{"compound": "GaAs/In0.125Ga0.875As0.6875Sb0.3125 heterojunction (substrate: GaAs(001))", "method": "HSE06 + spin-orbit coupling", "conduction band lineup (In0.125Ga0.875As0.6875Sb0.3125 measured from GaAs) [eV]": -0.0417, "valence band lineup (GaAs measured from In0.125Ga0.875As0.6875Sb0.3125) [eV]": -0.517, "theoretical bandgap of GaAs [eV]": 1.30, "theoretical bandgap of In0.125Ga0.875As0.6875Sb0.3125 [eV]": 0.745}
{"compound": "YGa2(10-11) (P6/mmm)/KNbO3(010) (Amm2) stack", "method": "r²SCAN+rVV10", "remark": "this method failed a lab check: work of separation", "work of interfacial separation [J/m²]": 1.50}